{"compound": "TaMn2B4", "space_group": "Immm", "system": "(010) surface, 7.8 Å film", "method": "vdW-DF2", "electron work function [eV]": 5.22}
{"compound": "Zn₄Ag₄Au₅", "space_group": "P1̄", "system": "neutral zinc vacancy, 26-atom cell", "method": "GGA-PBEsol", "D(E) averaged from about 0.4 eV below to about 0.4 eV above EF [states/eV per atom]": 0.296}
{"compound": "Co₃ScB₂", "space_group": "P6/mmm", "system": "hafnium atom occupying a scandium lattice site, 1 in 6", "method": "r²SCAN", "D(E) averaged from about 0.4 eV below to about 0.4 eV above EF [states/eV per atom]": 0.519}
{"compound": "MoWSSe₃", "system": "isolated sheet", "method": "DFT-LDA", "remark": "doubtful", "valence band maximum below the vacuum level [eV]": 5.78}
{"compound": "MoNbTi₆C₄", "space_group": "R3m", "system": "neutral titanium vacancy (site 2 of 2), 24-atom cell", "method": "GGA-PBEsol", "D(E) averaged from about 0.4 eV below to about 0.4 eV above EF [states/eV per atom]": 0.654}
{"compound": "Cd₃SeTe₂", "space_group": "P4̄m2", "system": "iodine atom occupying a tellurium lattice site (site 2 of 3), 1 in 8", "method": "r²SCAN", "substitution energy E_sub [eV]": 0.93}
{"compound": "scheelite-type lithium scandium tetrafluoride", "system": "(001) surface plane, 10.0 Å film", "method": "HSE", "valence band maximum below the vacuum level [eV]": 10.81}
{"compound": "K2NiF4-type C2S", "system": "vanadium atom occupying a silicon lattice site, 1 in 9", "method": "AM05", "remark": "doubtful: it includes the strain energy of another functional's geometry", "substitution energy E_sub [eV]": 1.26}
{"compound": "InGa3TeSe3", "space_group": "Cm", "method": "HISS", "CBM effective mass [m0]": 0.16}
{"compound": "AuPt", "space_group": "P4/nmm", "method": "EAM (force field)", "mean atomic volume [Å³ per atom]": 17.0}
{"compound": "CaRbCO₃F", "space_group": "P6̄m2", "system": "(112̄0) surface plane, 12.8 Å film", "method": "GAM", "theoretical minimum direct band gap [eV]": 3.796}
{"compound": "Tl₂CaO₄", "space_group": "Cmcm", "system": "barium atom occupying a calcium lattice site, 1 in 6", "method": "GGA-PBEsol", "substitution energy E_sub [eV]": 0.79}
{"compound": "Pd5Sn", "space_group": "R32", "method": "GGA-PBEsol", "heat of formation [eV/atom]": -0.36}
{"compound": "AlCoIr₂", "space_group": "P3m1", "method": "MACE-MPA-0 (machine-learned potential)", "min. optical phonon freq. at Γ (imag. as negative) [cm⁻¹]": 67.86}
{"compound": "Ta9Ni2S6", "space_group": "P-62m", "system": "Se substituting for S (4-fold site), 16.7% Se", "method": "PBEsol+DMFT", "largest persistent d-electron local moment in the paramagnet [μB]": 0.058, "instantaneous d-shell moment (maximum over sites) [μB]": 1.091}
{"compound": "AlInTe₃", "space_group": "Cc", "method": "GGA-PBEsol", "G_VRH [GPa]": 14.13, "E_VRH [GPa]": 35.29, "Poisson's ratio (Hill)": 0.248, "longitudinal sound velocity vl (polycrystalline) [km s⁻¹]": 2.833, "S-wave velocity of the polycrystalline material [km s⁻¹]": 1.639}
{"compound": "RhIr₂Cr", "space_group": "I4̄m2", "method": "MACE-MPA-0 (machine-learned potential)", "K0 [GPa]": 304}
{"compound": "Be₁₃AsTe₁₂", "space_group": "P1", "system": "far pair", "method": "DFT-LDA", "remark": "doubtful: it includes the strain energy of another functional's geometry", "E(pair) − E(isolated defects) [eV]": -0.031}
{"compound": "InCu₂Pd₈", "space_group": "C2/m", "system": "(100) surface plane, 6.6 Å film", "method": "PET-OMat-S (machine-learned potential)", "surface energy γ [J/m²]": 1.51}
{"compound": "L21 SnNi₂Nb", "system": "(110) surface plane, 8.7 Å film", "method": "GGA-PBEsol", "electron work function [eV]": 4.56}
{"compound": "Mg₂SrO₃", "space_group": "Immm", "system": "(010) surface plane, 6.2 Å film", "method": "HISS+SOC", "electron affinity [eV]": 1.32}
{"compound": "NiCoTi₂", "space_group": "Amm2", "method": "r²SCAN", "average bond length from Ni to its 11 closest atoms [Å]": 2.613}
{"compound": "ZnHg₂CdS₄", "space_group": "R3m", "system": "aluminum atom occupying a zinc lattice site, 1 in 4", "method": "r²SCAN+D3(BJ)", "remark": "doubtful: it includes the strain energy of another functional's geometry", "substitution energy E_sub [eV]": 0.10}
{"compound": "ErSeI", "space_group": "Pmmn", "system": "sheet, 1 layer", "method": "rVV10", "remark": "not the ground state", "valence band maximum below the vacuum level [eV]": 6.22}